Computed values

Q: What does PBEsol give for monoclinic Ir₂MnNd₂ (space group C2/m, No. 12)?
A: The average Nd-site bond length (15 nearest neighbors) is 3.260 angstrom.